Simulation summary

Ba3Sr2Pd (Immm) was studied in HSE06, where its formation energy from the elements equals -0.26 eV atom⁻¹.
Within PBEsol, HfZr3Ni4Ga2Sb2 (C2) is found to have a formation energy from the elements of -0.74 eV atom⁻¹.